First-principles data

We ran DD-RSH-CAM on BeMgO2 in No. 122 and found that its calculated excess of the smallest direct bandgap over the fundamental bandgap at the DD-RSH-CAM level is 0.00 eV.

When KTl2LaS3 in P21/m is calculated with DD-RSH-CAM with spin-orbit coupling, the calculated excess of the smallest direct bandgap over the fundamental bandgap at the DD-RSH-CAM level is 0.23 eV.

When SnRb2Te4 in No. 62 is calculated with DD-RSH-CAM with spin-orbit coupling, the calculated excess of the smallest direct bandgap over the fundamental bandgap at the DD-RSH-CAM level is 0.14 eV.

When MgBe3Se4 in P-43m is calculated with DD-RSH-CAM with spin-orbit coupling, the calculated excess of the smallest direct bandgap over the fundamental bandgap at the DD-RSH-CAM level is 0.00 eV.

When GeSi5 in No. 51 is calculated with DD-RSH-CAM with spin-orbit coupling, the calculated excess of the smallest direct bandgap over the fundamental bandgap at the DD-RSH-CAM level is 0.07 eV.

When Zr13Mg4O30 in No. 1 is calculated with DD-RSH-CAM with spin-orbit coupling, the calculated excess of the smallest direct bandgap over the fundamental bandgap at the DD-RSH-CAM level is 0.03 eV.

We ran DD-RSH-CAM on diamond cubic Si in Fd-3m and found that its calculated excess of the smallest direct bandgap over the fundamental bandgap at the DD-RSH-CAM level is 2.17 eV.

We ran DD-RSH-CAM with spin-orbit coupling on TlAgI2 in I4/mcm and found that its calculated excess of the smallest direct bandgap over the fundamental bandgap at the DD-RSH-CAM level is 0.00 eV.